4H-SiC, B replacing Si paired with Sc replacing Si, 4H structure, net charge -1, Cs-symmetric geometry by RPBE at r2SCAN's lattice → interatomic distance d_B–C from the defect B, averaged over 3 adjacent C atoms 1.714 Å